Computed values

ωB97M-V//ωB97X-D3(BJ) gives the gas-phase dissociative electron attachment e⁻ + ZrCl(NMe2) → Zr(NMe2) + Cl⁻ (remark: not checked against measurements; a ground state's spin is unsure) a thermochemical threshold energy at 0 K of 1.59 eV.

PBE0-D3(BJ)//ωB97X-D3(BJ) predicts that dissociative electron ionisation of an isolated ZrCl₃Br molecule giving neutral ZrCl₃, Br⁺ and 2 outgoing electrons (remark: not checked against measurements) has a thermochemical threshold energy at 0 K of 15.96 eV.

CCSD(T)//ωB97X-D3(BJ) predicts that the gas-phase dissociative ionization e⁻ + CH2tBu → CH3C(CH)(CH3)2⁺ (rearranged) + H + 2 e⁻ (parent molecule: neopentyl radical) (remark: not checked against measurements) has a thermochemical threshold energy at 0 K of 9.98 eV.

r²SCAN-D4//ωB97X-D3(BJ) predicts that the gas-phase dissociative electron attachment e⁻ + Zn(OH)(iPr-amd) → Zn(iPr-amd) + OH⁻ (iPr-amd: N,N'-diisopropylacetamidinato) (remark: not checked against measurements) has a thermochemical threshold energy at 0 K of 2.53 eV.

ωB97M-V//ωB97X-D3(BJ) gives the gas-phase ion-pair dissociation e⁻ + CoH₂F → CoHF⁺ + H⁻ + e⁻ (remark: not checked against measurements; a ground state's spin is unsure; a species has a lower, rearranged form; spin-contaminated) a thermochemical threshold energy at 0 K of 10.44 eV.

B2GP-PLYP-D3(BJ)//ωB97X-D3(BJ) predicts that the gas-phase dissociative electron attachment e⁻ + GeH2(PMe3) → GeH(PMe3) + H⁻ (remark: not checked against measurements) has a thermochemical threshold energy at 0 K of 2.37 eV.

r²SCAN-D4//ωB97X-D3(BJ) gives the gas-phase ion-pair dissociation e⁻ + ZnI₂ → ZnI⁺ + I⁻ + e⁻ (remark: not checked against measurements) a thermochemical threshold energy at 0 K of 8.67 eV.

B2GP-PLYP-D3(BJ)//ωB97X-D3(BJ) gives the gas-phase dissociative electron attachment e⁻ + InMeBr → InBr⁻ + CH3 (remark: not checked against measurements) a thermochemical threshold energy at 0 K of 0.01 eV.

PBE0-D3(BJ)//ωB97X-D3(BJ) predicts that the gas-phase dissociative ionization e⁻ + nOctSH → CH3CH2CH2CH2CH2CH2CH2CHSH⁺ + H + 2 e⁻ (parent molecule: 1-octanethiol) (remark: not checked against measurements) has a thermochemical threshold energy at 0 K of 10.47 eV.

B2GP-PLYP-D3(BJ)//ωB97X-D3(BJ) gives the gas-phase ion-pair formation e⁻ + C3F6 → CF3CFCF⁺ (rearranged) + F⁻ + e⁻ (parent molecule: hexafluoropropene) (remark: not checked against measurements) a thermochemical threshold energy at 0 K of 9.38 eV.

ωB97M-V//ωB97X-D3(BJ) predicts that the gas-phase ion-pair formation e⁻ + Ga(iPr)2 → Ga(iPr)⁺ + iPr⁻ + e⁻ (remark: not checked against measurements) has a thermochemical threshold energy at 0 K of 8.36 eV.

r²SCAN-D4//ωB97X-D3(BJ) predicts that the gas-phase dissociative electron attachment e⁻ + MoO2Cl(OEt) → MoOCl(OEt)⁻ + O (remark: not checked against measurements) has a thermochemical threshold energy at 0 K of 5.30 eV.